Simulation summary

* Co(0001) (clean surface), surface Co atom (bonded to 9 Co, and to W of the adsorbate; 0.1 Å below the adsorbate-free surface's top heavy atom) beside the adsorbed product of the step WF6 → WF5* + F*, surface coverage 1.19 nm⁻²: r2SCAN+rVV10 (remark: the product may have lower forms) shortest Co–Co bond length 2.35 angstrom, longest Co–Co bond 2.55 angstrom, Co(surface)-W(adsorbate) bond distance 2.24 angstrom